Calculated properties

- aminated monoclinic HfO₂(001) (bridging NH₂: 3.8 nm⁻², bridging OH: 3.8 nm⁻²), Hf atom (in C6H18HfN3; bonded to 3 N, and to N and 2 O of the surface) of the adsorbed product of the step N-H* + Hf(NMe2)4 → N-Hf(NMe2)3* + HNMe2, coverage 0.95 × 10¹⁴ cm⁻²: HSE06 ΔSCF on r²SCAN+rVV10 geometries (remark: not checked against measurements; the surface is metastable, as it has a lower form; the product may have lower forms; less sure for a transition metal in a compound) core-level Hf 4f7/2 binding-energy shift (relative to Hf bonded to 4 N in gaseous Hf(NMe2)4) -0.34 eV